Simulation summary

Calculations on the (001) facet of Pd3Ti2 (No. 63) (6.9 Å thick layer) with DFT-r2SCAN yield a work function φ of 4.32 eV.
Calculations on the (010) facet of Pd2GeSi (No. 26) (12.5 Å thick layer) with DFT-PBE yield a work function φ of 4.31 eV.
Calculations on the (11-20) surface of WC-type MoN (P-6m2) (8.6 Å film) with DFT-PBE yield a work function φ of 4.33 eV. Experiment gives MoN (phase not stated) a work function of 5.33 eV (capacitor top electrode material).
With DFT-r2SCAN, we obtain for a neutral S monovacancy (V_S) (next to 2 Nb and 1 W) in a sheet of WNbS4 (36-atom simulation cell) (remark: doubtful) a work function φ of 6.01 eV.